[Stillinger-Weber (force field)] ordered CdS0.5Se0.5 (space group No. 31): energy relative to the Cm ordering = -0.059 meV atom⁻¹
[SevenNet-0 (machine-learned potential)] Hf2NbGeO8 (space group No. 12) (remark: without LO-TO splitting): highest-frequency Γ mode without LO–TO splitting = 616 cm⁻¹